DFT results

Hf₂NiRuSb₂ (I-42d, no. 122) | HSE06 | calculated band-gap energy 0.8 eV
PdTi₃Sn₁₂O₃₂ (Fmmm, no. 69) | r2SCANh | calculated band-gap energy 2.9 eV
InPO4 (I41/amd) | r2SCAN | net magnetic moment μ 0.0 μ_B/atom
Rb₂CaSnO₄ (Pbcn, no. 60) | r2SCAN+rVV10 | formation energy -2.2 eV atom⁻¹
AgIn(SO₄)₂ (C2/m, no. 12) | HSE06 | calculated min. direct gap 4.77 eV | calculated E_gap with SO coupling 4.43 eV | mass density 3.97 g/cm³ | energy above the convex hull of competing phases 0 meV atom⁻¹
NiSc₇S₆ (R-3, no. 148) | r2SCAN | atomic volume 18 A^3/atom
Ba2CdAs2 (Ibam) | DD-RSH-CAM with spin-orbit coupling | calculated lowest direct band-to-band transition energy minus band gap in DD-RSH-CAM 0.17 eV
LiB₃N (P2₁/c, no. 14) | r2SCAN | atomic volume 8 A^3/atom
K₂MgAuAs (P6₃/mmc, no. 194) | HSE06 | calculated min. direct gap 1.29 eV | calculated E_gap with SO coupling 1.17 eV
CuAl2SnSiAs5 (Cm) | HSE06 | calculated band-gap energy 0.0 eV
wurtzite MgTe (P63mc), Sb on Te's site | r2SCAN+rVV10, against HSE06's band edges | position of the defect's donor level below E_CBM 2.77 eV | acceptor ionization energy 1.16 eV | distance of the deepest charge transition level from the closer band edge 1.16 eV | photon energy at the acceptor emission maximum 1.81 eV | classical carrier capture barrier ΔEb 2.05 eV
Al₂Te₃ (aluminium telluride) (Cc, no. 9) | DD-RSH-CAM with spin-orbit coupling | calculated lowest direct band-to-band transition energy minus band gap in DD-RSH-CAM 0.23 eV
(001) HfZn₂Al surface (P4/mmm, no. 123) | r2SCAN | γ_surf 1.8 J/m^2
Pb₃MgSe₄ (Cmmm, no. 65) | r2SCAN+rVV10 | bulk modulus B0 57 GPa
Cu₄ZrTe₄ (I-42m, no. 121) | r2SCAN+rVV10 | atomic volume 24 A^3/atom
La2Cu2O5 (Pm) | r2SCAN+U | mass density 5.52 g/cm³ | energy above the convex hull of competing phases 91 meV atom⁻¹